| formula | symmetry | case | functional | remark | result |
|---|---|---|---|---|---|
| BeZn3Se4 | R3m | (11-20) surface, 9.7 Å film | r2SCAN+rVV10 | - | electron affinity 3.4 eV |
| Ga₂InBAs₄ | Cm, No. 8 | (010) slab, 9.8 Å thin film | MACE-MPA-0 (machine-learned potential) | - | surface energy 0.3 J m-2 |
| WIrO₅ | Amm2, No. 38 | N at the O position (next to 2 Ir and 1 W), 1-in-20 replacement | GGA-PBEsol | - | density of electronic states g(E) within roughly 0.4 eV on either side of the Fermi level 0.262 states/eV per atom |
| CoCu₂Br₄ | I4̄2m, No. 121 | (101) slab, 9.9 Å thin film | r2SCAN+rVV10 | - | electron affinity 4.6 eV |
| Ba3FeTa2O9 | P-3m1 | neutral Ba vacancy (site 1 of 2), 30-atom cell | BEEF-vdW | - | density of electronic states g(E) within roughly 0.4 eV on either side of the Fermi level 0.022 states/eV per atom; spin polarisation near the Fermi level -7.41 %; net spin magnetization integrated over the cell 9.997 Bohr magnetons; highest spin magnetic moment among all atomic sites 3.970 Bohr magnetons |
| CoRuSc₆ | I4/mmm, No. 139 | neutral missing Sc atom (4-fold site), supercell size: 32 atoms, reference: pure elements | HSE | doubtful: it includes the strain energy of another functional's geometry | formation enthalpy 3.0 eV |
| B2 IrAl | Pm-3m | Ge substituting for Ir, 1 in 16 | r2SCAN+SOC | - | substitutional energy 3.7 eV |
| Sn₃Pt₂Sc₃ | P31m, No. 157 | neutral native Sc interstitial, 24-atom supercell | r2SCAN+SOC | - | density of electronic states g(E) within roughly 0.4 eV on either side of the Fermi level 0.452 states/eV per atom |
| Nb3Sb2Te5 | I-43m | Pb substituting for Sb, 1 in 8 | r²SCAN | - | lattice parameter a 9.910 Å; mean dopant-site bond length (CN = 7) 3.128 Å; change in average atomic volume 0.458 % |
| Al₄RhLa₂Ge₂ | C2/m, No. 12 | neutral interstitial H atom, 36-atom supercell | r²SCAN | - | density of electronic states g(E) within roughly 0.4 eV on either side of the Fermi level 0.371 states/eV per atom |
| Zr₄Mg₅ | I4/mmm, No. 139 | - | GGA-PBEsol | without LO-TO splitting | highest Γ-point phonon frequency 245 cm-1 |
| RhIr₄ | I4/m, No. 87 | (110) slab, 8.5 Å thin film | r²SCAN | - | mean nearest-neighbor separation 2.618 Å; extent of the slab's atomic coordinates along the surface normal 7.399 Å; shortest interatomic contact 2.580 Å |
| PtZr₃N | Cmcm, No. 63 | neutral missing N atom, 30-atom supercell | r²SCAN | - | average outward displacement of the defect's nearest neighbors 0.070 Å; largest displacement magnitude among host-lattice atoms 0.106 Å |
| V₃Nb₂HfN₆ | P3m1, No. 156 | Sb at the Nb position (site 2 of 2), 1-in-8 replacement | r2SCAN+rVV10 | - | density of electronic states g(E) within roughly 0.4 eV on either side of the Fermi level 0.375 states/eV per atom |
| AlBa₃Sb₂O₉ | P3̄m1, No. 164 | - | GGA-PBEsol | - | density of electronic states g(E) within roughly 0.4 eV on either side of the Fermi level 0.066 states/eV per atom |
| Al₃CrLa₃Ge₂ | P6̄2m, No. 189 | (101̄0) slab, 12.4 Å thin film | HSE | - | density of electronic states g(E) within roughly 0.2 eV on either side of the Fermi level 0.207 states/eV per atom; spin polarisation near the Fermi level 4.12 %; highest spin magnetic moment among all atomic sites 3.865 Bohr magnetons |
| Sn₃ZrS₇Se | Pm, No. 6 | neutral missing S atom (site 3 of 7), supercell size: 36 atoms, reference: pure elements | PET-OMat-S+D3(BJ) (machine-learned potential) | - | formation enthalpy 1.8 eV |
| Cu₄NiRh | P4/mmm, No. 123 | (110) slab, 3.6 Å thin film | r²SCAN | doubtful | surface energy 1.9 J m-2 |
| Ti₃SiO₈ | Pm, No. 6 | neutral missing O atom (site 3 of 8), supercell size: 24 atoms, reference: pure elements | HSE | doubtful: it includes the strain energy of another functional's geometry | formation enthalpy 5.9 eV |
| RuCuCo2Al4 | I4/mmm | neutral Ru vacancy, 32-atom cell | DFT-LDA | - | density of electronic states g(E) within roughly 0.4 eV on either side of the Fermi level 0.432 states/eV per atom |
| Y₂Ca₃SrO₆ | Cm, No. 8 | - | MACE-MPA-0 (machine-learned potential) | - | v_t (polycrystal) 3.730 km s⁻¹; Debye temperature from elastic constants 497.8 K |
| AuCrSe₄ | P2/m, No. 10 | neutral missing Au atom, supercell size: 24 atoms, reference: pure elements | GGA-PBEsol | - | formation enthalpy 1.4 eV |
| Y3RuO7 | C2221 | Rh substituting for Ru, 1 in 4 | GGA-PBEsol | not the ground state; doubtful: the cells may be in different spin or electronic states, so their differences needn't come from the stated change | net spin magnetization integrated over the cell 7 Bohr magnetons |
| Hg₂Cd₃Se₂Te₃ | Cm, No. 8 | In at the Cd position (next to 4 Te), 1-in-9 replacement | r²SCAN | - | calculated energy gap between occupied and unoccupied states 0.000 eV |
| TlHgRbCl₆ | P312, No. 149 | neutral interstitial Li atom, 27-atom supercell | HSE | doubtful | net spin magnetization integrated over the cell 1 Bohr magnetons |
| RuBa₂NaO₆ | Fm3̄m, No. 225 | - | r²SCAN | - | cell volume per atom 14 Å³/atom |
| Rh₆MnSiAs₃ | P6̄m2, No. 187 | - | r2SCAN+rVV10 | - | density of electronic states g(E) within roughly 0.4 eV on either side of the Fermi level 0.436 states/eV per atom; spin polarisation near the Fermi level -8.37 %; highest spin magnetic moment among all atomic sites 4.497 Bohr magnetons |
| AlInAs₂ | P3m1, No. 156 | (112̄0) slab, 8.3 Å thin film | HLE16 | - | ionization potential 6.5 eV |
| SnNbK₂O₆ | Fm3̄m, No. 225 | Ga at the Sn position, 1-in-4 replacement | r2SCAN+SOC | doubtful: it includes the strain energy of another functional's geometry | substitutional energy 2.0 eV |
| Na4CdHgSn2Se8 | P-42m | - | HSE | - | calculated bandgap energy 2.1 eV |
| VCu₂Se₂S₂ | Cmm2, No. 35 | - | r2SCAN+D3(BJ) | - | ρ_calc 4.412 g/cm3; mean nearest-neighbor separation 2.227 Å; lattice parameter a 7.538 Å; lattice parameter b 7.815 Å; unit cell dimension c 5.113 Å; mean separation ⟨d⟩ between sulfur and its 3 closest neighbors 2.221 Å |
| Hf₂Se | P6₃/mmc, No. 194 | (0001) slab, 12.2 Å thin film | GGA-PBEsol | - | electron work function 4.3 eV |